| Formula | Space group | System | Functional | Atomic volume [Å^3/atom] |
|---|---|---|---|---|
| CrReO6 | P4/mmm | - | CHGNet 0.3.0 (machine-learned potential) | 13 |
| Fe9Mo3Co2 | Amm2 | - | PET-OMat-S (machine-learned potential) | 12 |
| Sb2In2Se3Te3 | R3m | - | MACE-MPA-0+D3(BJ) (machine-learned potential) | 28 |
| Cd2ZnS2Se | P3m1 | at 1.5 GPa | GGA-PBEsol | 23 |